Computed values

With r2SCAN+rVV10, we obtain for Eu₂SAt₂ [R3̄m] a site moments (Eu) of 6.85 μB, a site moments (S) of -0.07 μB and a site moments (At) of -0.04 μB.
Calculations on the sodium barium copper fluoride Na₄BaCu₃F₁₂ [Im3̄] with r2SCAN+U yield a site moments (Cu) of 0.78 μB and a site moments (F) of 0.05 μB.
Calculations on the yttrium cobalt silicide Y₂Co₃Si [P6₃/mmc] with r2SCAN yield a site moments (Y) of -0.25 μB and a site moments (Co) of 1.63 μB.
Calculations on Ni₁₄RuGa intermetallic [Amm2] with r2SCAN yield a site moments (Ru) of 0.92 μB.
With r2SCAN+U, we obtain for the strontium magnesium iron oxide SrMg₃₀FeO₃₂ [P4/mmm] a site moments (Fe) of 3.32 μB.
With r2SCAN, we obtain for La₄CoRh intermetallic [C2/m] a site moments (Co) of 0.09 μB.
With r2SCAN+rVV10, we obtain for the europium copper telluride Eu₂CuTe₄ [P4̄m2] a site moments (Eu) of 6.79 μB and a site moments (Cu) of -0.04 μB.
With r2SCAN, we obtain for Gd2Al [Pnma] a site moments (Al) of -0.16 μB.